With optB88-vdW, we obtain for a Cd atom occupying an In lattice site (Cd_In) in Ta3In in Pm-3n, no. 223 (substituted fraction x = 1/8) a density of states within about 0.4 eV of the Fermi level of 1.242 states/eV per atom.

With HSE, we obtain for HfNb2V3N6 in P3m1, no. 156 a density of states within about 0.4 eV of the Fermi level of 0.216 states/eV per atom.